Calculated properties

N-ended MoN(11$\bar{2}$0) covered by Ru(0001) by r²SCAN+rVV10 → work of separation 3.29 J/m², work of adhesion (at most twice the metal's surface energy) 3.29 J/m², contact angle 89 degrees, spacing 0.86 Å